Calculations on PtZrO4 [Cmmm] with DFT (r2SCAN) yield a density of 8.14 g/cm^3, an E_hull (compound itself excluded from the hull) of 65 meV atom⁻¹ and a cohesive energy of the solid of 5.91 eV per atom.
With DFT (r2SCAN), we obtain for Re₂TlKO₈ [P2₁, No. 4] a density of 5.56 g/cm^3, an E_hull (compound itself excluded from the hull) of 24 meV atom⁻¹ and a cohesive energy of the solid of 5.23 eV per atom.
With DFT (r2SCAN), we obtain for BiCo₂TaScSb [I4̄, No. 82] a density of 10.20 g/cm^3, an E_hull (compound itself excluded from the hull) of 66 meV atom⁻¹ and a cohesive energy of the solid of 4.78 eV per atom.
With DFT (r2SCAN), we obtain for Cu3Zn3In [I4mm] a density of 8.47 g/cm^3, an E_hull (compound itself excluded from the hull) of 83 meV atom⁻¹ and an electronic DOS g(EF) of 0.18 per eV per atom.
With r²SCAN+rVV10, we obtain for InNaCs₂Sb₂ [Ibam, No. 72] a density of 4.64 g/cm^3, an E_hull (compound itself excluded from the hull) of -74 meV atom⁻¹ and a cohesive energy of the solid of 2.47 eV per atom.
Calculations on calcium iodide [P3̄m1, No. 164] with r²SCAN+rVV10 yield a density of 4.05 g/cm^3, an E_hull (compound itself excluded from the hull) of -704 meV atom⁻¹ and a cohesive energy of the solid of 3.56 eV per atom. Measurements on CaI2 (P-3m1) find a density of 3.96 g/cm³ (hexagonal) and a cohesive energy of 227.5 kcal/mol (298 K).
With r²SCAN+U+rVV10, we obtain for inverse spinel nickel gallate [Imma, No. 74] a density of 6.21 g/cm^3 and an E_hull (compound itself excluded from the hull) of 6 meV atom⁻¹.
Calculations on WRuO₄ [Cmmm, No. 65] with r²SCAN+U yield a density of 8.75 g/cm^3, an E_hull (compound itself excluded from the hull) of 113 meV atom⁻¹ and an electronic DOS g(EF) of 0.14 per eV per atom.